Relaxed structures from a DFT study of Zn on Hf's site near the interface of amorphous HfO2 on amorphous In3GaZn2O8

They can include metastable forms and reference structures, such as a clean host or a free molecule. Learned potentials proposed many of the starting structures, and made any amorphous part.

A periodic cell (Ga10Hf40In30O160Zn20), relaxed in r2SCAN:
260
Lattice="11 0 0 0 11 0 0 0 26.6804" pbc="T T T"
O 6.185 8.443 0.247
O 4.396 5.717 0.331
In 1.738 9.267 0.26
O 5.275 10.935 0.507
Ga 0.773 4.099 0.72
O 10.352 5.398 0.75
O 3.469 8.214 0.673
In 9.642 1.747 0.966
Zn 5.154 1.84 1.106
O 0.324 7.747 1.131
O 7.015 5.242 1.435
Zn 6.844 7.234 1.637
In 9.845 9.265 1.831
O 0.551 2.611 1.871
In 4.761 9.443 1.945
O 0.797 10.183 1.914
O 1.861 5.06 1.964
In 3.639 6.422 2.1
In 1.846 0.974 2.166
O 8.683 7.503 2.189
In 8.898 5.215 2.331
O 9.117 0.17 2.363
O 3.589 2.14 2.381
Ga 0.747 6.487 2.475
Zn 6.002 4.114 2.637
O 6.347 2.225 2.683
O 9.127 3.117 2.704
Zn 7.278 0.459 2.76
O 5.294 7.567 2.837
O 3.172 10.415 2.994
O 2.152 7.357 3.278
Zn 3.039 3.721 3.364
O 4.55 4.98 3.498
O 5.828 10.501 3.518
O 10.52 5.802 3.648
Zn 4.382 0.875 3.791
In 1.643 9.247 3.876
In 10.977 3.424 3.991
O 10.419 9.067 3.954
Zn 7.848 2.564 4.073
O 0.693 1.265 4.198
O 7.795 5.478 4.191
In 9.163 7.382 4.546
In 9.971 0.073 4.555
In 5.666 6.529 4.737
O 7.992 0.655 4.861
O 1.864 3.823 4.869
O 7.209 7.966 5.01
O 3.545 1.315 5.423
In 6.632 9.837 5.427
O 9.727 3.636 5.631
O 7.026 3.059 5.739
O 3.802 6.847 5.804
Ga 8.022 4.66 5.884
O 1.899 9.16 5.929
In 1.564 1.341 6.202
In 2.582 5.189 6.301
O 6.254 5.432 6.394
O 4.751 9.665 6.434
O 10.731 0.091 6.529
O 9.84 7.955 6.478
Ga 3.401 8.391 6.705
Ga 4.246 0.404 6.875
Zn 5.456 3.535 6.926
In 7.625 1.409 6.968
Zn 0.26 9.171 6.971
O 7.539 10.345 7.229
O 5.564 1.523 7.446
O 8.76 5.343 7.458
O 0.952 5.561 7.474
O 3.767 4.128 7.575
In 10.509 4.002 7.683
O 2.71 0.398 7.856
O 0.843 2.338 7.93
Ga 9.095 7.112 7.89
O 9.061 2.317 8.109
Zn 6.436 6.02 8.182
O 2.982 8.074 8.511
In 10.34 0.589 8.575
O 7.507 7.598 8.744
O 6.335 4.027 8.823
O 0.519 9.741 8.873
Zn 1.348 6.676 9.021
In 7.036 9.718 9.137
O 10.335 7.042 9.261
Zn 2.103 2.071 9.384
Zn 5.405 1.299 9.451
In 2.621 9.97 9.463
In 4.343 4.432 9.613
O 4.905 10.375 9.62
O 7.272 1.127 9.733
In 8.011 3.331 9.786
O 10.019 4.258 9.813
O 5.322 6.381 9.774
O 9.08 10.034 9.759
O 3.986 2.428 9.929
O 2.659 5.64 10.198
Ga 10.504 8.784 10.278
O 10.437 1.24 10.523
In 3.725 7.381 10.624
O 2.276 0.531 10.752
Ga 9.767 5.928 10.785
O 1.236 7.875 10.754
In 6.977 7.078 11.034
O 1.645 3.025 11.193
O 7.975 5.271 11.177
O 6.588 9.105 11.174
In 8.561 0.564 11.277
O 9.132 7.673 11.352
In 10.604 3.07 11.623
O 3.442 9.153 11.6
Ga 5.08 10.128 11.593
O 8.486 2.696 11.796
Zn 0.743 0.393 11.864
In 3.538 1.951 11.968
O 4.044 4.095 12.091
In 2.035 4.865 12.086
O 10.817 9.695 12.082
O 5.404 0.902 12.245
O 10.853 5.266 12.179
O 5.252 6.824 12.462
In 1.371 8.353 12.79
Zn 8.087 4.253 12.918
In 9.129 8.797 13.125
O 8.072 10.702 13.069
O 10.787 1.514 13.162
Ga 4.982 5.165 13.216
O 2.256 6.493 13.444
O 2.583 0.998 13.586
O 5.164 9.857 13.642
O 6.411 4.184 13.777
O 1.205 3.906 13.944
O 10.687 7.573 13.934
Zn 5.808 8.036 13.924
O 7.671 7.707 14.057
Hf 6.339 0.422 14.201
O 9.249 4.662 14.41
Hf 0.074 5.66 14.379
Zn 3.362 10.371 14.353
Zn 9.742 0.721 14.665
Hf 1.154 2.048 14.691
O 2.233 8.786 14.717
O 4.322 5.32 14.972
O 5.222 1.973 15.069
O 8.053 0.441 15.425
Hf 3.112 6.972 15.37
O 0.433 10.944 15.387
Zn 8.314 6.723 15.53
O 4.886 7.97 15.645
O 10.403 2.427 15.686
Hf 5.828 3.943 15.737
O 1.53 5.843 15.947
O 5.767 10.754 16.108
O 2.457 2.415 16.216
O 10.043 6.003 16.261
O 3.063 10.778 16.296
O 7.506 2.853 16.371
Hf 9.277 3.92 16.401
O 6.96 5.481 16.381
Hf 1.339 9.768 16.66
Hf 4.329 1.241 16.8
O 7.681 7.929 17.065
Hf 5.835 8.934 17.138
Hf 7.825 0.978 17.323
O 4.66 3.449 17.323
O 2.501 7.853 17.322
O 10.795 8.325 17.406
O 0.134 4.132 17.61
Hf 0.642 6.457 17.679
O 9.514 10.715 17.704
Hf 2.022 3.346 17.901
O 8.645 4.693 18.208
O 5.946 1.307 18.262
O 9.251 2.105 18.29
Hf 7.098 6.053 18.346
O 5.315 7.421 18.397
Hf 9.044 8.843 18.355
O 7.229 10.06 18.402
O 4.511 9.928 18.466
O 1.284 10.697 18.494
O 3.369 1.905 18.658
O 2.194 5.193 18.745
O 0.897 2.17 19.141
Hf 10.494 0.596 19.261
O 5.959 4.873 19.346
Hf 3.596 8.185 19.305
Hf 5.24 3.042 19.39
Hf 10.07 3.713 19.425
O 10.694 5.914 19.525
O 8.33 7.237 19.557
O 1.494 7.746 19.754
Hf 5.915 10.753 19.915
Hf 2.525 0.686 20.075
O 10.002 9.469 20.079
O 6.854 2.486 20.425
Hf 1.558 5.803 20.634
O 3.645 6.624 20.623
O 4.556 1.055 20.709
O 9.823 1.994 20.744
O 8.733 4.569 20.706
O 2.783 9.731 20.702
O 5.188 9.097 20.841
O 0.663 0.208 21.02
O 7.561 10.784 21.041
O 4.264 3.678 21.087
O 0.491 4.031 21.056
Hf 9.351 6.391 21.149
Hf 0.788 9.101 21.224
O 2.322 1.941 21.711
Hf 7.586 3.439 21.922
O 0.168 7.014 21.915
Hf 0.348 2.166 22.082
Hf 4.436 5.481 22.121
O 8.157 7.665 22.24
O 6.458 5.132 22.347
Hf 8.29 9.667 22.389
O 2.323 5.619 22.525
Hf 4.164 2.173 22.621
Hf 4.154 9.126 22.586
O 2.127 8.568 22.826
O 10.308 9.454 22.802
O 4.126 0.079 23.116
O 8.884 5.318 23.076
O 6.251 2.354 23.177
O 4.863 7.226 23.23
O 6.385 9.338 23.219
O 8.98 2.554 23.272
O 4.121 4.08 23.605
Hf 7.244 6.495 23.724
O 0.554 0.695 23.76
O 0.508 3.261 23.811
Hf 1.476 6.897 23.779
O 8.52 10.806 24.19
O 6.797 8.611 24.428
Hf 9.811 4.172 24.505
Hf 7.555 1.762 24.624
O 3.224 1.908 24.556
Hf 10.447 10.253 24.699
O 10.996 5.918 24.82
O 6.117 0.325 24.904
O 3.974 9.194 24.856
O 5.845 5.793 25.067
O 2.924 6.386 25.052
Hf 4.13 0.16 25.218
O 0.541 8.515 25.245
Hf 1.205 1.867 25.302
O 8.051 3.568 25.414
O 8.414 6.471 25.41
Hf 3.867 4.303 25.573
Hf 4.622 7.388 25.625
Hf 7.177 10.053 26.07
O 10.872 0.511 26.234
O 10.587 3.065 26.163
O 2.131 3.589 26.239
Hf 10.096 7.095 26.2
O 5.289 3.095 26.329
O 9.153 9.156 26.318
Zn 6.722 4.586 26.35
O 2.445 0.289 26.462
O 7.968 0.937 26.569

A periodic cell (Ga20Hf79In60O320Zn41, charge +2), relaxed in HSE06:
520
Lattice="11 11 0 -11 11 0 0 0 26.6804" pbc="T T T"
In 1.719 20.237 0.218
In 1.704 9.278 0.284
O 5.17 11.329 0.271
O 7.886 12.279 0.254
O 4.363 16.756 0.307
O 4.404 5.834 0.396
O 6.081 8.533 0.381
O -6.023 11.063 0.546
O -7.54 8.279 0.703
O 3.466 8.307 0.712
Ga 0.801 15.133 0.717
Ga 0.89 4.07 0.758
O -0.611 16.444 0.827
O -0.437 5.405 0.945
In -1.25 1.814 1.048
In -1.367 12.843 0.958
Zn -5.891 12.912 1.11
Zn 4.994 13.248 1.122
O 0.32 18.791 1.138
O 0.406 7.832 1.157
Zn -4.069 7.431 1.443
O -3.954 5.329 1.461
O -3.559 9.686 1.464
O -3.934 16.3 1.451
O -2.122 7.355 1.571
Zn 6.845 7.274 1.671
In -1.374 9.391 1.806
In -1.164 20.331 1.819
O 0.651 2.565 1.925
In 4.81 9.439 1.926
O -10.201 10.223 1.891
O 0.752 10.252 1.941
In -8.996 11.938 1.899
O 0.568 13.69 1.921
O 1.912 16.125 1.911
O 1.952 5.051 2.003
In -6.119 9.538 1.952
Zn 7.213 11.684 2.026
In 3.68 17.552 2.071
In 3.648 6.47 2.172
O -2.311 18.565 2.212
In -2.073 5.258 2.347
Zn -3.749 11.416 2.334
In 1.778 12.028 2.265
Ga 0.72 6.454 2.406
O 9.122 11.213 2.436
O 3.513 13.207 2.386
In -2.085 16.265 2.383
Ga 0.759 17.508 2.438
O -1.725 11.41 2.48
O -7.391 13.162 2.459
O -4.517 13.288 2.519
Zn -5.018 15.128 2.535
O 6.266 13.388 2.696
Zn 6.068 15.301 2.714
O -1.817 3.155 2.801
O -5.614 7.651 2.754
O -1.838 14.208 2.778
O 5.288 7.607 2.906
O 3.196 10.448 2.899
O -7.831 10.425 2.951
O 5.951 10.683 3.2
Zn 3.044 3.785 3.337
O 2.108 7.35 3.268
Zn 3.023 14.881 3.274
O 2.144 18.405 3.253
O 4.619 5 3.498
O 4.554 16.116 3.491
O -5.194 10.71 3.565
O -0.448 16.867 3.646
O -0.526 5.985 3.67
In 1.572 9.245 3.693
Zn 4.404 11.913 3.723
In 1.607 20.299 3.762
O -0.73 9.108 3.883
Zn -6.745 11.852 3.885
O -0.603 20.119 3.947
Zn -3.209 13.441 4.008
Zn 7.767 13.453 4.034
In -0.008 14.485 4.009
In 0.016 3.323 4.054
O -3.173 5.566 4.194
O 0.719 12.303 4.241
O 0.609 1.256 4.33
O -3.104 16.599 4.266
In -1.033 11.132 4.523
In 9.895 11.092 4.536
In -1.838 18.427 4.529
In -5.286 6.657 4.708
In -1.767 7.401 4.67
O 1.846 3.99 4.786
In 5.715 6.575 4.76
O 1.87 14.998 4.775
O -3.717 8.103 4.856
O 7.218 8.095 4.912
O 7.963 11.685 4.947
O -2.963 11.681 4.953
In 6.641 9.964 5.242
In -4.35 9.949 5.346
O 3.533 12.301 5.368
O -7.554 12.296 5.523
O -1.218 3.69 5.643
O 3.789 6.884 5.708
O 1.845 9.29 5.723
O -3.929 14.086 5.708
O 7.063 14.105 5.731
O -1.195 14.655 5.658
O 3.794 17.955 5.697
O -9.152 9.359 5.813
Ga -2.931 4.678 5.861
Ga -2.909 15.649 5.882
O 4.728 9.721 6.163
In 1.583 12.165 6.219
In 2.601 16.287 6.244
In 2.586 5.234 6.276
O -6.249 9.716 6.34
In -9.495 12.03 6.276
O -4.693 5.553 6.352
O -4.687 16.489 6.392
O -1.107 7.939 6.546
Ga 3.345 8.476 6.503
O 10.585 10.997 6.54
O -0.29 11.065 6.494
O -1.144 18.863 6.466
Ga -7.655 8.505 6.581
Ga 4.274 11.405 6.818
Ga -6.747 11.408 6.943
Zn -5.494 14.579 6.917
Zn 5.501 14.609 6.896
Zn 0.32 9.18 6.963
In -3.368 12.425 6.982
In 7.598 12.418 7.011
Zn 0.234 20.127 6.955
O -3.533 10.36 7.212
O 7.368 10.358 7.178
O -2.187 5.328 7.44
O -5.43 12.566 7.413
O 5.535 12.581 7.385
O 3.831 4.243 7.534
O 0.999 5.5 7.51
O 3.829 15.275 7.504
O -2.195 16.268 7.486
O 1.011 16.521 7.488
In -0.441 3.955 7.674
In -0.416 14.966 7.68
O 2.76 11.276 7.818
O 0.835 2.215 7.913
Ga -1.849 7.056 7.941
O -8.27 11.264 7.936
O 0.889 13.262 7.893
Ga -1.86 18.022 7.899
O -1.924 2.312 8.077
O -1.893 13.297 8.076
Zn -4.629 6.069 8.181
O 2.833 8.124 8.237
Zn -4.631 17.029 8.208
O 2.835 19.096 8.297
In -0.662 11.578 8.559
In 10.298 11.569 8.579
O 7.539 7.541 8.723
O -3.459 7.565 8.739
O 0.495 9.767 8.845
O -4.669 15.061 8.84
O 6.334 15.097 8.799
O 0.451 20.737 8.846
Zn 1.469 6.725 8.993
Zn 1.46 17.72 8.998
In 7.015 9.63 9.066
In -3.956 9.67 9.103
O -0.594 7.025 9.288
O -0.612 18.019 9.267
Zn -5.563 12.325 9.444
Zn 5.389 12.302 9.394
Zn -8.876 12.922 9.359
Zn 2.123 12.976 9.371
In 2.642 9.809 9.494
In 4.303 4.451 9.585
In -8.424 9.772 9.553
O -5.966 10.392 9.576
O 4.992 10.373 9.557
In 4.31 15.477 9.556
O -1.94 10.04 9.731
O 9.011 10.039 9.721
O -3.689 12.242 9.714
O 7.267 12.26 9.685
In -2.991 3.369 9.752
O -0.975 4.236 9.789
O -5.725 6.421 9.836
O 5.266 6.41 9.838
In -2.962 14.354 9.752
O -0.949 15.229 9.796
O -7.022 13.436 9.896
O 3.986 13.468 9.884
O 2.656 5.657 10.256
Ga -0.486 8.801 10.257
O 2.659 16.66 10.258
Ga -0.525 19.791 10.254
O -0.6 1.186 10.528
O -0.552 12.202 10.511
O 1.317 8.024 10.708
O 2.321 11.46 10.703
O 1.295 19.031 10.717
Ga -1.202 5.906 10.781
O -8.713 11.44 10.751
Ga -1.201 16.902 10.771
In 7.003 7.043 10.988
In -3.992 7.056 10.993
In 3.77 7.187 11.125
O 6.623 9.058 11.137
In 3.782 18.183 11.133
O 1.637 2.962 11.184
O -2.994 5.268 11.165
O -4.349 9.071 11.171
In -2.451 11.578 11.244
In 8.482 11.58 11.227
O 1.656 13.969 11.188
O -2.987 16.26 11.16
O -1.835 7.661 11.33
O -1.845 18.658 11.324
O -7.436 9.145 11.532
O 3.554 9.149 11.539
Ga -5.84 10.125 11.533
Ga 5.15 10.122 11.532
In -0.403 3.023 11.572
In -0.383 14.029 11.587
O -2.505 2.7 11.758
Zn 0.778 11.383 11.843
O -2.477 13.699 11.764
Zn -10.27 11.378 11.86
In -7.455 12.906 11.928
In 3.567 12.925 11.92
O 4.037 4.063 12.098
In 2.021 4.78 12.11
O -0.19 9.691 12.085
O 4.045 15.07 12.111
In 2.033 15.788 12.116
O -0.216 20.681 12.093
O -0.134 5.226 12.172
O -5.584 11.881 12.218
O 5.421 11.879 12.203
O -0.129 16.233 12.169
O -5.593 6.749 12.548
O 5.397 6.742 12.537
In 1.315 8.317 12.785
In 1.303 19.312 12.792
Zn -2.952 4.21 12.903
Zn -2.954 15.203 12.899
O -2.926 10.711 13.024
O 8.036 10.697 13.003
In -1.879 8.801 13.082
In -1.891 19.797 13.085
O -0.179 1.531 13.163
O 2.589 6.592 13.183
O -0.168 12.519 13.152
O 2.599 17.599 13.179
Ga 4.97 5.089 13.264
Ga 4.977 16.098 13.276
O 2.607 12.002 13.544
O -8.389 12.013 13.578
O -5.806 9.857 13.665
O 5.197 9.859 13.658
O -4.61 15.093 13.793
O 6.394 15.094 13.799
O -0.307 7.49 13.864
O -0.316 18.482 13.867
O 1.233 3.944 13.964
Zn -5.131 8.055 13.977
Zn 5.866 8.05 13.953
O 1.231 14.935 13.954
O -3.27 7.768 14.117
O 7.723 7.752 14.111
Hf -4.639 11.41 14.203
Hf 6.36 11.413 14.199
Zn -7.634 10.365 14.334
Zn 3.369 10.366 14.321
O -1.813 4.612 14.422
Hf -0.034 5.582 14.379
O -1.823 15.607 14.424
Hf -0.037 16.574 14.376
Hf 1.186 2.043 14.691
O 2.222 8.767 14.667
Zn -1.222 11.75 14.678
Zn 9.785 11.753 14.69
Hf 1.193 13.033 14.685
O 2.218 19.768 14.666
O 4.313 5.29 15.001
O 4.325 16.303 15.014
O -5.79 12.92 15.089
O 5.209 12.929 15.089
Hf 3.131 6.984 15.335
Hf 3.134 17.996 15.347
O -10.514 10.97 15.399
O 0.483 10.968 15.389
O -2.923 11.449 15.393
O 8.083 11.423 15.377
Zn -2.709 6.728 15.574
O 4.889 7.968 15.642
Zn -2.724 17.691 15.563
O -0.57 2.456 15.674
O -6.109 7.979 15.672
O -0.554 13.459 15.658
O 1.477 5.927 15.84
Hf -5.178 14.89 15.763
Hf 5.832 14.893 15.769
O 1.479 16.923 15.827
O -5.141 10.756 16.174
O 5.857 10.769 16.171
O -8.545 13.391 16.242
O 2.465 13.391 16.236
O -0.998 5.952 16.272
O -7.893 10.72 16.295
O 3.109 10.738 16.272
O -0.997 16.941 16.264
Hf -1.76 3.883 16.444
O -4.014 5.428 16.395
O -3.514 13.803 16.39
O 7.492 13.79 16.382
Hf -1.751 14.865 16.447
O -4.055 16.433 16.404
Hf -9.644 9.748 16.672
Hf 1.365 9.75 16.654
Hf -6.66 12.208 16.834
Hf 4.348 12.212 16.839
O -3.355 7.924 17.089
O 7.651 7.892 17.08
Hf -5.181 8.933 17.198
Hf 5.822 8.912 17.164
O 2.514 7.836 17.292
Hf -3.211 11.916 17.316
Hf 7.799 11.9 17.301
O -6.313 14.38 17.345
O 2.494 18.83 17.291
O -0.198 8.293 17.385
O 4.691 14.388 17.35
O -0.209 19.283 17.381
O 0.11 4.102 17.622
O 0.132 15.12 17.62
Hf 0.632 17.412 17.641
Hf 0.636 6.417 17.659
O -1.525 10.684 17.681
O 9.487 10.671 17.68
Hf 1.981 3.303 17.926
Hf 2.013 14.308 17.923
O -1.747 13.084 18.25
O -2.373 15.662 18.239
O -1.776 2.05 18.298
O -2.382 4.635 18.252
O -5.066 12.253 18.306
O 5.973 12.281 18.338
Hf -1.962 19.799 18.338
Hf -3.917 6.028 18.358
O -5.695 7.387 18.421
O 5.302 7.381 18.402
Hf -1.948 8.809 18.361
O 7.22 10.011 18.439
Hf -3.938 17.012 18.37
O -6.502 9.89 18.526
O 4.504 9.897 18.478
O -3.771 10.021 18.523
O -9.724 10.669 18.487
O 1.293 10.684 18.461
O 2.162 5.171 18.713
O -7.648 12.886 18.676
O 3.374 12.887 18.678
O 2.169 16.185 18.716
O 0.899 13.135 19.141
O 0.874 2.12 19.155
Hf -0.506 11.563 19.23
Hf -0.537 0.553 19.261
Hf -7.401 8.146 19.348
Hf 3.582 8.135 19.317
Hf -5.767 13.969 19.417
Hf -0.949 14.69 19.444
O -5.03 15.797 19.374
O 5.97 15.832 19.356
Hf -0.969 3.66 19.459
O -0.326 5.862 19.529
O -2.643 7.18 19.52
Hf 5.254 14.012 19.451
O -0.335 16.899 19.535
O -2.706 18.211 19.562
O 1.477 7.708 19.733
O 1.487 18.728 19.77
Hf 5.897 10.705 19.939
O -0.956 9.484 20.011
Hf -5.09 10.689 20.032
O -0.984 20.46 20.007
Hf -8.504 11.659 20.074
Hf 2.517 11.65 20.073
O -4.17 13.371 20.472
Hf 1.524 5.778 20.642
O 3.604 6.556 20.61
O 6.769 13.479 20.639
Hf 1.524 16.786 20.622
O 3.624 17.573 20.63
O -8.287 9.701 20.743
O 2.756 9.686 20.684
O -6.489 12.007 20.716
O 4.536 12.024 20.716
O -1.172 12.946 20.716
O -1.181 1.943 20.767
O -2.288 4.469 20.791
O 5.152 9.04 20.842
O -2.274 15.523 20.761
O -5.919 9.03 20.905
O 0.497 3.987 21.044
O -10.366 11.176 21.017
O 0.664 11.178 21.003
O 0.496 14.994 21.039
Hf -1.673 6.322 21.145
O 7.507 10.717 21.114
O -6.732 14.617 21.12
O 4.254 14.697 21.122
Hf 0.758 9.061 21.202
Hf -1.723 17.381 21.164
Hf 0.691 20.081 21.203
O -3.656 10.614 21.39
O -8.689 12.882 21.728
O 2.322 12.91 21.701
O 0.137 6.986 21.902
Hf -3.476 14.387 21.946
O 0.087 18.005 21.911
Hf 0.347 2.138 22.083
Hf 4.378 5.427 22.142
O -2.921 7.587 22.123
Hf 0.35 13.127 22.056
Hf 7.534 14.455 22.103
Hf 4.423 16.509 22.174
O -2.963 18.676 22.258
O -4.57 5.162 22.441
O -4.589 16.078 22.376
O 2.284 5.609 22.546
O 2.279 16.652 22.519
Hf -7.097 9.146 22.563
Hf 4.103 9.056 22.572
Hf 8.112 9.674 22.558
Hf -6.836 13.117 22.647
Hf 4.16 13.169 22.609
Hf -2.76 9.509 22.667
O 2.085 8.532 22.799
O -0.742 9.405 22.816
O 1.945 19.591 22.839
O -0.868 20.485 22.829
O -2.105 5.324 23.107
O -6.741 11.018 23.122
O 4.168 11.045 23.093
O -2.156 16.35 23.101
O 4.858 7.194 23.152
O -4.78 13.312 23.24
O -6.252 7.374 23.259
O -2.071 13.565 23.274
O 6.182 13.23 23.435
O -2.145 2.56 23.464
O 6.222 9.394 23.453
O -6.924 15.034 23.644
O 4.068 15.078 23.596
O 0.606 11.683 23.733
Hf -3.829 17.46 23.72
O 0.511 0.673 23.76
O 0.434 3.244 23.816
Hf -3.677 6.572 23.817
Hf 1.452 6.888 23.835
O 0.461 14.236 23.798
Hf 1.375 17.879 23.775
O -3.707 8.635 24.272
O -2.381 10.897 24.267
O 8.39 10.851 24.356
O 6.649 8.471 24.469
O -7.82 12.782 24.526
O 3.17 12.883 24.502
Hf -1.242 15.151 24.477
Hf -1.227 4.233 24.598
Hf -0.468 10.256 24.695
Hf -3.456 12.695 24.679
Hf -0.628 21.279 24.717
O 3.841 9.143 24.826
O -0.074 16.908 24.832
O 0.02 5.923 24.932
O -7.283 9.21 24.859
Hf 7.492 12.806 24.924
O -5.21 5.865 25.001
O -4.853 11.193 24.976
O 5.776 5.795 25.095
O 2.951 6.399 25.072
Hf 3.964 11.109 25.122
O 2.804 17.314 25.054
O 0.622 8.52 25.247
O 0.505 19.522 25.24
Hf 1.17 1.895 25.26
Hf -6.87 11.118 25.261
Hf 1.168 12.905 25.277
O -2.95 14.553 25.429
O -2.942 3.625 25.542
O -2.521 6.294 25.489
Hf 3.827 15.37 25.545
O -2.649 17.528 25.451
Hf 3.891 4.418 25.595
Hf -6.497 7.416 25.57
Hf 4.63 7.456 25.691
O 5.958 11.186 25.726
Zn 7.4 9.561 25.997
Hf -3.671 9.888 26.066
O -0.215 0.586 26.217
O -0.354 3.138 26.235
O -1.667 9.162 26.229
O -0.166 11.595 26.212
O -0.401 14.151 26.192
O 5.332 14.202 26.234
Hf -0.932 18.094 26.23
O 2.21 3.542 26.254
Zn -4.278 4.765 26.349
O 2.164 14.537 26.275
Hf -0.917 7.132 26.36
O 2.357 11.224 26.356
O -5.726 14.215 26.401
Zn -4.232 15.628 26.354
O -1.734 20.127 26.389
O -8.656 11.302 26.476
O -4.967 8.339 26.575
O -3.046 12 26.634
